Computed values

r2SCAN gives the NaO4PrTi(100) surface (P4/nmm, #129) (3.7 Å film) a VBM depth below vacuum of 3.3 eV.
r2SCAN gives Hg2SeTe2Zn (P3m1, #156) a unit-cell parameter a of 4.433 angstrom and a unit-cell edge length c of 10.97 angstrom.